Cmcm zirconium disilicide (010)/Fd-3m gadolinium titanate (100) junction
functional: r²SCAN+rVV10
remark: this method failed a lab check: work of separation
work of separation: 1.67 J/m²

Y₂Si (I4/mmm), (101) surface
functional: r²SCAN
surface energy: 1.12 J/m2

Ga₀.₆₈₇₅Al₀.₃₁₂₅Sb–aluminum antimonide heterointerface, coherently strained to (001)-oriented GaSb
functional: HSE06 + spin-orbit coupling
electron barrier from the first layer into the second: 0.163 eV
hole barrier from the first layer into the second: 0.309 eV
theoretical first layer's gap: 0.984 eV
theoretical second layer's gap: 1.46 eV

Zn0.375Cd0.625Se/CdSe on InP(001)
functional: HSE06 + spin-orbit coupling
electron barrier from the first layer into the second: -0.249 eV
hole barrier from the first layer into the second: -0.0648 eV
theoretical first layer's gap: 1.62 eV
theoretical second layer's gap: 1.30 eV